Calculations on the (110) facet of V3CaO8 (space group C2/m, monoclinic) (14.0 Å slab) with PBEsol yield a surface energy γ of 1.06 J/m2.
With PBEsol, we obtain for the (11-20) surface of SrHSBr (space group P63mc) (7.0 Å film) a surface energy γ of 0.33 J/m2.